tetragonal rutile SnO2, complex of a H interstitial defect and a substitutional Zn impurity at the Sn site, lowest formation energy configuration for each q
functional: HSE
remark: not checked against measurements
Ω_rel for q = -1 with E_F at the valence-band maximum: 3.5 Å^3
relaxation volume (charge state -1, electron reservoir at the CBM): -5.4 Å^3
∂E^f/∂ε_biax, (001) plane, tensile ε > 0, q = -1, E_F = VBM: -85 meV/%
rate of change of the formation energy with uniaxial-stress tensile strain along [100], q = -1, Fermi energy at the valence band edge, lowest value over orientations: -23 meV/%
upper limit over orientations of the formation energy vs. tensile strain slope, uniaxial stress along [100], charge -1, Fermi energy at the valence band edge: -12 meV/%

Ag (Fm-3m), La on Ag's site at the coherent twin boundary on (111)
functional: r²SCAN (VASP)
defect relaxation volume away from the fault, in the bulk-like region: 14.6 Å^3

beta-Si3N4 (P63/m), Al on Si's site next to B on Si's site, in its lowest form at each charge
functional: HSE
remark: not checked against measurements
defect relaxation volume for q = 0: -0.4 Å^3
rate of change of formation energy with (001) in-plane biaxial tensile strain at charge 0: -207 meV/%
strain derivative of the defect formation energy for uniaxial stress along [100] (tensile strain positive), charge state 0, minimum over defect orientations: -136 meV/%
strain derivative of the defect formation energy for uniaxial stress along [100] (tensile strain positive), charge state 0, maximum over defect orientations: 21 meV/%

low quartz (SiO2), complex of a substitutional N impurity at the O site and a substitutional Al impurity at the Si site, lowest formation energy configuration for each q
functional: HSE
remark: not checked against measurements
defect relaxation volume for q = 0: 16.6 Å^3

cuprite (Cu2O), complex of a vacant O site and a substitutional Cl impurity at the O site, lowest formation energy configuration for each q
functional: HSEsol
remark: not checked against measurements
defect relaxation volume for q = 0: -9.6 Å^3

alpha-quartz GeO2 (#152), complex of a substitutional Y impurity at the Ge site and a substitutional N impurity at the O site, lowest formation energy configuration for each q
functional: DD-r²SCAN
remark: the pair may not be bound; not checked against measurements
Ω_rel for q = -2 with E_F at the valence-band maximum: 10.0 Å^3
relaxation volume (charge state -2, electron reservoir at the CBM): -5.2 Å^3
∂E^f/∂ε_biax, (001) plane, tensile ε > 0, q = -2, E_F = VBM: 8 meV/%
rate of change of the formation energy with uniaxial-stress tensile strain along [100], q = -2, Fermi energy at the valence band edge, lowest value over orientations: -13 meV/%
upper limit over orientations of the formation energy vs. tensile strain slope, uniaxial stress along [100], charge -2, Fermi energy at the valence band edge: 32 meV/%

wurtzite ZnO (#186), complex of a substitutional S impurity at the O site and a substitutional Ag impurity at the Zn site, lowest formation energy configuration for each q
functional: DD-r²SCAN
remark: not checked against measurements
Ω_rel for q = -1 with E_F at the valence-band maximum: 16.7 Å^3
relaxation volume (charge state -1, electron reservoir at the CBM): 14.3 Å^3
∂E^f/∂ε_biax, (001) plane, tensile ε > 0, q = -1, E_F = VBM: -151 meV/%
rate of change of the formation energy with uniaxial-stress tensile strain along [100], q = -1, Fermi energy at the valence band edge, lowest value over orientations: -50 meV/%
upper limit over orientations of the formation energy vs. tensile strain slope, uniaxial stress along [100], charge -1, Fermi energy at the valence band edge: -37 meV/%

tantalum silicide (TaSi2) (#180), interstitial N diffusion, highest TS for 2D diffusion in the (001) plane, N coordination: 1 Si + 2 Ta
functional: r²SCAN
remark: rough, from a coarse k-mesh
relaxation volume: 11.6 Å^3

wurtzite GaN, complex of a H interstitial defect and a substitutional Be impurity at the Ga site, lowest formation energy configuration for each q
functional: r²SCAN
remark: not checked against measurements
defect relaxation volume for q = 0: -1.7 Å^3
rate of change of formation energy with (001) in-plane biaxial tensile strain at charge 0: 133 meV/%
∂E_form/∂ε for [100] uniaxial loading with free lateral relaxation, tensile strain positive, charge 0: 45 meV/%

rock salt TaC (#225), substitutional Pd impurity at the Ta site
functional: r²SCAN
remark: not checked against measurements
relaxation volume: 1.6 Å^3
dE_f/dε for biaxial strain in the (001) plane, tension positive: -55 meV/%
strain derivative of the defect formation energy under uniaxial tension along [100]: -23 meV/%

molybdenum phosphide (MoP) (#187), C at a vacancy trap on the P sublattice, nearest neighbors of C: 6 Mo
functional: r²SCAN
remark: rough, from a coarse k-mesh
relaxation volume: -7.9 Å^3

beta-Ga2O3 (#12), complex of a substitutional Sn impurity at the Ga site and a substitutional Be impurity at the Ga site, lowest formation energy configuration for each q
functional: DD-r²SCAN
remark: not checked against measurements
defect relaxation volume for q = 0: -1.2 Å^3
rate of change of formation energy with (001) in-plane biaxial tensile strain at charge 0: 18 meV/%
∂E_form/∂ε for [100] uniaxial loading with free lateral relaxation, tensile strain positive, charge 0: -4 meV/%

rhombohedral LaAlO3 (R-3c), Mg on Al's site next to a vacancy of Al, in its lowest form at each charge
functional: r²SCAN
remark: rough, as the host's stress is far from linear; the pair may not be bound; not checked against measurements
Ω_rel for q = -4 with E_F at the valence-band maximum: 17.4 Å^3
relaxation volume (charge state -4, electron reservoir at the CBM): 21.2 Å^3
∂E^f/∂ε_biax, (001) plane, tensile ε > 0, q = -4, E_F = VBM: -321 meV/%
rate of change of the formation energy with uniaxial-stress tensile strain along [100], q = -4, Fermi energy at the valence band edge, lowest value over orientations: -103 meV/%
upper limit over orientations of the formation energy vs. tensile strain slope, uniaxial stress along [100], charge -4, Fermi energy at the valence band edge: -56 meV/%

anatase (TiO2), Ag interstitial defect, minimum-energy geometry along the jump path
functional: HSE
remark: not checked against measurements
Ω_rel for q = +1 with E_F at the valence-band maximum: 9.5 Å^3
relaxation volume (charge state +1, electron reservoir at the CBM): 9.3 Å^3

zinc blende GaAs (#216), substitutional Ta impurity at the Ga site, lowest formation energy configuration for each q
functional: DD-r²SCAN
Ω_rel for q = +2 with E_F at the valence-band maximum: 12.2 Å^3
relaxation volume (charge state +2, electron reservoir at the CBM): 48.7 Å^3
∂E^f/∂ε_biax, (001) plane, tensile ε > 0, q = +2, E_F = VBM: -65 meV/%
first derivative of the defect formation energy with respect to tensile strain, [110] uniaxial stress, q = +2, Fermi level pinned at the top of the valence band: -32 meV/%

4H-SiC, complex of a substitutional Sc impurity at the Si site and a substitutional P impurity at the C site, lowest formation energy configuration for each q
functional: DD-r²SCAN
remark: not checked against measurements
Ω_rel for q = +1 with E_F at the valence-band maximum: 19.7 Å^3
relaxation volume (charge state +1, electron reservoir at the CBM): 20.2 Å^3
∂E^f/∂ε_biax, (001) plane, tensile ε > 0, q = +1, E_F = VBM: -683 meV/%
rate of change of the formation energy with uniaxial-stress tensile strain along [100], q = +1, Fermi energy at the valence band edge, lowest value over orientations: -274 meV/%
upper limit over orientations of the formation energy vs. tensile strain slope, uniaxial stress along [100], charge +1, Fermi energy at the valence band edge: -269 meV/%

monoclinic HfO2 (P21/c), C on O's site next to La on Hf's site, in its lowest form at each charge
functional: r²SCAN
remark: not checked against measurements
defect relaxation volume for q = 0: 18.3 Å^3

Ni2Al3 intermetallic (#164), added Si atom, in an Al site, the original Al pushed off it
functional: r²SCAN
point-defect relaxation volume from a 180-site supercell calculation: 4.6 Å^3
shortest defect–Ni distance: 2.30 angstrom
net atomic charge of the Si defect atom from Bader analysis: 0.00 e

NbB2 (P6/mmm), interstitial Cl, most stable site, Cl next to 1 B
functional: r²SCAN
remark: the real crystal is probably full of vacancies, unlike this ideal one; rough, from a coarse k-mesh
relaxation volume: 24.3 Å^3

CuAu-I ordered InGaAs2 (#115), substitutional Fe impurity at the Ga site, ordered alloy, lowest-energy configuration for each charge state
functional: r²SCAN
remark: not checked against measurements
Ω_rel for q = -1 with E_F at the valence-band maximum: -2.1 Å^3
relaxation volume (charge state -1, electron reservoir at the CBM): -17.5 Å^3
∂E^f/∂ε_biax, (001) plane, tensile ε > 0, q = -1, E_F = VBM: 20 meV/%
dE_f/dε under uniaxial stress ∥ [100] (tetragonal setting, tensile ε > 0, charge state -1, E_F = E_VBM): 10 meV/%

ZrB2 (P6/mmm), C migration by the interstitial mechanism, on the way C takes a site of B and pushes that atom out, at the highest saddle for diffusion in three dimensions, C next to 2 B and 2 Zr
functional: r²SCAN
remark: rough, from a coarse k-mesh
relaxation volume: 10.4 Å^3

HfZrO4 (Pc), Ga on Hf's site next to N on O's site, an ordered alloy, in its lowest form at each charge
functional: DD-r²SCAN
remark: not checked against measurements
Ω_rel for q = +1 with E_F at the valence-band maximum: 3.1 Å^3
relaxation volume (charge state +1, electron reservoir at the CBM): 5.3 Å^3

tungsten nitride (WN) (#221), S at a vacancy trap on the N sublattice, S coordinated by 4 W and 8 N
functional: r²SCAN
remark: rough, from a coarse k-mesh
relaxation volume: 10.3 Å^3

C-type Sc2O3, complex of a substitutional Zr impurity at the Sc site and a substitutional F impurity at the O site, lowest formation energy configuration for each q
functional: DD-r²SCAN
remark: not checked against measurements
defect relaxation volume for q = 0: 7.0 Å^3
lowest (most negative or least positive) strain derivative of the formation energy among defect orientations, (001) biaxial tension, q = 0: -102 meV/%
maximum dE_f/dε over defect orientations for biaxial tensile strain in the (001) plane, charge state 0: -88 meV/%
strain derivative of the defect formation energy for uniaxial stress along [110] (tensile strain positive), charge state 0, minimum over defect orientations: -50 meV/%
strain derivative of the defect formation energy for uniaxial stress along [110] (tensile strain positive), charge state 0, maximum over defect orientations: -17 meV/%

2H-AlN, complex of a substitutional Zr impurity at the Al site and a substitutional Zn impurity at the Al site, lowest formation energy configuration for each q
functional: HSE
remark: not checked against measurements
Ω_rel for q = +1 with E_F at the valence-band maximum: 12.3 Å^3
relaxation volume (charge state +1, electron reservoir at the CBM): 19.3 Å^3
∂E^f/∂ε_biax, (001) plane, tensile ε > 0, q = +1, E_F = VBM: -249 meV/%
rate of change of the formation energy with uniaxial-stress tensile strain along [100], q = +1, Fermi energy at the valence band edge, lowest value over orientations: -89 meV/%
upper limit over orientations of the formation energy vs. tensile strain slope, uniaxial stress along [100], charge +1, Fermi energy at the valence band edge: -88 meV/%

theta-Al2O3 (#12), complex of a substitutional Mg impurity at the Al site and a substitutional F impurity at the O site, lowest formation energy configuration for each q
functional: HSE
remark: not checked against measurements
Ω_rel for q = +1 with E_F at the valence-band maximum: 7.0 Å^3
relaxation volume (charge state +1, electron reservoir at the CBM): 14.2 Å^3

periclase (MgO), complex of a vacant O site and a substitutional Ga impurity at the Mg site, lowest formation energy configuration for each q
functional: DD-r²SCAN
remark: not checked against measurements
Ω_rel for q = +1 with E_F at the valence-band maximum: 0.8 Å^3
relaxation volume (charge state +1, electron reservoir at the CBM): 11.2 Å^3
lower bound over defect orientations of the formation energy change per unit tensile biaxial strain in the (001) plane, charge +1, Fermi level at VBM: -50 meV/%
maximum dE_f/dε over defect orientations for biaxial tensile strain in the (001) plane, q = +1, E_F at the VBM: 5 meV/%
rate of change of the formation energy with uniaxial-stress tensile strain along [110], q = +1, Fermi energy at the valence band edge, lowest value over orientations: -24 meV/%
upper limit over orientations of the formation energy vs. tensile strain slope, uniaxial stress along [110], charge +1, Fermi energy at the valence band edge: 2 meV/%

zinc-blende GaP (F-43m), Ir on Ga's site, in its lowest form at each charge
functional: DD-r²SCAN
remark: not checked against measurements
Ω_rel for q = +1 with E_F at the valence-band maximum: -2.6 Å^3
relaxation volume (charge state +1, electron reservoir at the CBM): -5.5 Å^3
lower bound over defect orientations of the formation energy change per unit tensile biaxial strain in the (001) plane, charge +1, Fermi level at VBM: -20 meV/%
maximum dE_f/dε over defect orientations for biaxial tensile strain in the (001) plane, q = +1, E_F at the VBM: 36 meV/%
rate of change of the formation energy with uniaxial-stress tensile strain along [110], q = +1, Fermi energy at the valence band edge, lowest value over orientations: -43 meV/%
upper limit over orientations of the formation energy vs. tensile strain slope, uniaxial stress along [110], charge +1, Fermi energy at the valence band edge: 23 meV/%

lutetium silicide (LuSi) (#63), complex of a vacant Lu site and a N interstitial defect, in a hole beside the vacant site
functional: r²SCAN
remark: probably only metastable against splitting into two defects
point-defect relaxation volume from a 192-site supercell calculation: 0.2 Å^3
shortest defect–Si distance: 1.92 angstrom
d(N–vac): 2.13 angstrom
net atomic charge of the N defect atom from Bader analysis: -2.07 e

ZnTe (F-43m), Cl on Te's site next to interstitial H, in its lowest form at each charge
functional: DD-r²SCAN
remark: not checked against measurements
defect relaxation volume for q = 0: -3.1 Å^3
lowest (most negative or least positive) strain derivative of the formation energy among defect orientations, (001) biaxial tension, q = 0: -34 meV/%
maximum dE_f/dε over defect orientations for biaxial tensile strain in the (001) plane, charge state 0: 95 meV/%
strain derivative of the defect formation energy for uniaxial stress along [110] (tensile strain positive), charge state 0, minimum over defect orientations: -17 meV/%
strain derivative of the defect formation energy for uniaxial stress along [110] (tensile strain positive), charge state 0, maximum over defect orientations: 72 meV/%

diamond cubic Si (#227), complex of an O interstitial defect and a substitutional Pt impurity, lowest formation energy configuration for each q
functional: r²SCAN
Ω_rel for q = -1 with E_F at the valence-band maximum: 10.2 Å^3
relaxation volume (charge state -1, electron reservoir at the CBM): 13.0 Å^3
lower bound over defect orientations of the formation energy change per unit tensile biaxial strain in the (001) plane, charge -1, Fermi level at VBM: -124 meV/%
maximum dE_f/dε over defect orientations for biaxial tensile strain in the (001) plane, q = -1, E_F at the VBM: 14 meV/%
rate of change of the formation energy with uniaxial-stress tensile strain along [110], q = -1, Fermi energy at the valence band edge, lowest value over orientations: -138 meV/%
upper limit over orientations of the formation energy vs. tensile strain slope, uniaxial stress along [110], charge -1, Fermi energy at the valence band edge: 22 meV/%

monoclinic ZrO2 (#14), complex of a H interstitial defect and a substitutional Nb impurity at the Zr site, lowest formation energy configuration for each q
functional: DD-r²SCAN
remark: not checked against measurements
Ω_rel for q = -1 with E_F at the valence-band maximum: 1.1 Å^3
relaxation volume (charge state -1, electron reservoir at the CBM): 0.8 Å^3